| compound | functional | result |
|---|---|---|
| C_Ge substitutional defect with 3 Ti, 1 Ge and 1 Si nearest neighbors at site 3 in plane 1 of Si0.5Ge0.5/a-Ti0.50(Si,Ge)0.50 interface sample 13 | r2SCAN | change in volume relative to the undoped structure -6.65 Å3; energy change remaining after removal of the dopant 0.00067 eV; residual volume change after dopant removal (absolute value) 0.079 Å3 |
| O/Lu(0001) | the mean of r²SCAN and BEEF-vdW | O adsorption energy at 1/4 ML coverage -6.32 eV; layer inversion energy for the two outermost layers under adsorbed oxygen 0.00 eV/atom |